Q: What does r²SCAN give for cleavage on the (110) plane of Al3Zr (I4/mmm) (D0_23, cut dividing a single atomic plane's atoms between the two fracture surfaces, both Al-terminated)?
A: The P-wave modulus perpendicular to the plane is 259 GPa.